{"compound": "4% biaxially tensile-strained free-standing ML 2H-WSe2 containing one Re_W defect", "method": "dielectric-dependent range-separated hybrid r2SCAN", "remark": "a charge is only barely stable", "ground-state charge for electron chemical potential at midgap [e]": 1, "highest thermodynamically stable charge state [e]": 1, "lowest thermodynamically stable charge state [e]": -1}
{"compound": "an adatom of Sc on free-standing monolayer 2H-WS2", "method": "HSE06", "ground-state charge for electron chemical potential at midgap [e]": 1, "highest thermodynamically stable charge state [e]": 2, "lowest thermodynamically stable charge state [e]": 0.00}
{"compound": "substitutional B on the P site in freestanding single-layer black phosphorus", "method": "dielectric-dependent range-separated hybrid r2SCAN", "ground-state charge for electron chemical potential at midgap [e]": 0.00, "highest thermodynamically stable charge state [e]": 0.00, "lowest thermodynamically stable charge state [e]": -1}
{"compound": "interstitial Mo inside the layer in free-standing monolayer 2H-MoS2", "method": "r2SCAN+rVV10", "ground-state charge for electron chemical potential at midgap [e]": 0.00}